DFT results

Crystal	Space group	Theory	Remark	E_form [eV atom⁻¹]
chromium iron iridium nitride (CrFe₅Ir₂N₂)	I4/mmm, no. 139	DFT-r2SCAN	doubtful	-0.1
indium bismuth sulfide (InBiS₂)	P2/c, no. 13	DFT-PBEsol	-	-0.4
FeNi2Ag	R-3m	DFT-HSE06	-	0.0
B₃AlN₃As	Pm, no. 6	vdW-DF-cx	doubtful: it includes the strain energy of another functional's geometry	-0.6
Mg-Mn-Pt compound MgMnPt₂	Pmmm, no. 47	DFT-PBEsol	-	-0.6
tantalum niobium tungsten carbide (TaNbW₂C₃)	R3m, no. 160	rev-vdW-DF2	doubtful: it includes the strain energy of another functional's geometry	-0.2
magnesium niobium nitride (Mg₂NbN₃)	Cmcm, no. 63	DFT-HSE06	doubtful: it includes the strain energy of another functional's geometry	-1.1
InKRb₂IBr₃	Pm, no. 6	PET-OMat-S (machine-learned potential)	-	-1.5
Ru-Au-Al compound Ru₃AuAl₄	Pmmm, no. 47	DFT-HSE06	doubtful: it includes the strain energy of another functional's geometry	-0.9
Ca2MoO5	C2	DFT-r2SCAN	-	-2.8
tin carbide (Sn₄C₅)	I4/m, no. 87	DFT-r2SCAN	-	1.7
Mg3ZrAg4	P4/mmm	DFT (LDA)	-	-0.2